First-principles data

r²SCAN gives LiAgCl4 (C2/m, #12) a net moment of 0.0 μB/atom. r2SCAN+rVV10 gives ZnIn2SnSb4 (I-42m) a net moment of 0.0 μB/atom. r2SCAN+rVV10 gives Fr2TaOF5 (Cmc21, #36) a net moment of 0.0 μB/atom. r²SCAN gives Rb2TeS2 (C2/c, #15) a net moment of 0.0 μB/atom.